{"compound": "MFM capacitor at V = 0 (film: Pca21 ZrO2 (001), both electrodes: W (110))", "system": "8 cation planes thick, bcc W strained to fit the film, abrupt single-domain model, polarization counted from cubic fluorite, with 1/2 O added and 1/2 H added for each outermost cation at its top interface, polarized toward the top interface, at the interface that the polarization points away from", "method": "r2SCAN+rVV10", "remark": "not checked against measurements", "2D density of O(film)···W(electrode) close contacts [per nm²]": 17.5, "closest O(film)···W(electrode) contact [Å]": 2.04, "mean interfacial bond length between film O and electrode W [Å]": 2.16, "2D density of Zr(film)···W(electrode) close contacts [per nm²]": 28.8, "closest Zr(film)···W(electrode) contact [Å]": 2.97, "mean interfacial bond length between film Zr and electrode W [Å]": 3.44}